Computed values

Compound & Space group & Case & Functional & Remark & Result \\
\hline
FeIr$_{4}$ZnGa$_{2}$ & No. 123 & - & HISS & - & computed bandgap 0.00 eV \\
hcp elemental tantalum & - & - & HSE06 hybrid DFT & - & electronic density of states near the Fermi level (within about 0.4 eV) 1.066 states/eV per atom \\
D022 VNi$_{3}$ & - & - & r2SCAN meta-GGA & - & enthalpy of formation -0.23 eV per atom \\
Te$_{2}$Se & - & atomically thin sheet & DFT-LDA & - & computed bandgap 0.71 eV \\
Nb$_{3}$V$_{3}$Ru$_{2}$ & No. 12 & 2 + 2 superlattice & r2SCAN meta-GGA & - & V/N 15.0 Å³ per atom \\
MoWIrCo & No. 123 & 1 + 1 superlattice & TASK & - & electronic density of states near the Fermi level (within about 0.4 eV) 0.564 states/eV per atom \\
YLuAg$_{2}$Te$_{4}$ & No. 164 & 2 + 2 superlattice & B1WC & - & computed bandgap 1.30 eV \\
ordered Hf$_{0.5}$Zr$_{0.5}$B$_{2}$ & No. 191 & 1 + 1 superlattice & optB88-vdW & - & enthalpy of formation -1.01 eV per atom \\
La2AuZnSiGe & P3m1 & 2 + 2 superlattice & PET-MAD-S 1.6 (machine-learned potential) & - & bulk modulus K 73 GPa \\
InSn & No. 123 & 1 + 1 superlattice & WC & - & V/N 26.4 Å³ per atom \\
ordered Ag$_{2}$In$_{0.5}$Ga$_{0.5}$ & No. 38 & 1 + 1 superlattice & WC & - & computed bandgap 0.00 eV \\
Mo$_{4}$Rh$_{2}$CoNi & No. 25 & 1 + 1 superlattice & rSCAN & - & spectral reflectance at 589 nm 62.74 %; real refractive index (589 nm) 4.654; k (589 nm) 4.242; real refractive index (193 nm) 1.019; k (193 nm) 2.754 \\
chalcopyrite ZnSiSb$_{2}$ & - & - & DFT (PBEsol) & - & V/N 27.2 Å³ per atom \\
Ba$_{2}$Cu$_{2}$BiAs & No. 164 & 2 + 2 superlattice & PET-MAD-S 1.6 (machine-learned potential) & - & G$_{H}$ 28.21 GPa; Hill Young's modulus E$_{H}$ 71.29 GPa; Poisson's ratio (Voigt–Reuss–Hill average) 0.264; aggregate compressional wave velocity V$_{P}$ 3.601 km/s; polycrystalline transverse sound velocity 2.040 km/s; θ$_{D}$ from the mean sound velocity 222.4 K \\
CsPbP & No. 160 & - & PET-OMAD-S (machine-learned potential) & - & G$_{H}$ 13.17 GPa; Hill Young's modulus E$_{H}$ 32.60 GPa; c$_{11}$ 40.25 GPa; c$_{12}$ 16.79 GPa; c$_{13}$ 9.46 GPa; c$_{33}$ 36.08 GPa \\
AgIn$_{3}$SbAsSe$_{2}$ & No. 25 & 1 + 1 superlattice & r2SCAN+rVV10 & doubtful: it includes the strain energy of another functional's geometry & enthalpy of formation -0.36 eV per atom \\
Ta$_{3}$Ti$_{3}$WIr$_{5}$ & No. 65 & 2 + 2 superlattice & HSE06 hybrid DFT & - & electronic density of states near the Fermi level (within about 0.4 eV) 0.459 states/eV per atom \\
CoNi$_{3}$Se$_{2}$S$_{2}$ & No. 111 & 2 + 2 superlattice & PBEsol+DMFT & - & maximum PM-phase persistent d-shell moment 0.494 μ_B; maximum instantaneous local moment of a d shell 1.576 μ_B; quasiparticle mass renormalisation 1.450 \\
Nb2C & P-3m1 & - & r2SCAN meta-GGA & - & electronic density of states near the Fermi level (within about 0.4 eV) 0.421 states/eV per atom \\
Ag$_{4}$PtAu & No. 164 & 1 + 1 superlattice & DFT (PBEsol) & - & V/N 16.3 Å³ per atom \\
Pt5Sn & Cmmm & - & PET-OMat-S (machine-learned potential) & - & G$_{H}$ 36.31 GPa; Hill Young's modulus E$_{H}$ 102.9 GPa; Poisson's ratio (Voigt–Reuss–Hill average) 0.417; aggregate compressional wave velocity V$_{P}$ 3.710 km/s; polycrystalline transverse sound velocity 1.399 km/s; θ$_{D}$ from the mean sound velocity 186.3 K \\
Rb2LaReN4 & I-4 & - & HSE06 hybrid DFT & - & computed bandgap 2.92 eV \\
HgGeSb$_{2}$ & No. 122 & - & BLYP & - & electronic density of states near the Fermi level (within about 0.4 eV) 0.115 states/eV per atom \\
ordered Ta$_{0.5}$Nb$_{0.5}$MnFe & No. 51 & 2 + 2 superlattice & PET-OMat-S (machine-learned potential) & - & G$_{H}$ 70.71 GPa; Hill Young's modulus E$_{H}$ 187.8 GPa; Poisson's ratio (Voigt–Reuss–Hill average) 0.328; aggregate compressional wave velocity V$_{P}$ 5.121 km/s; polycrystalline transverse sound velocity 2.590 km/s; θ$_{D}$ from the mean sound velocity 367.6 K \\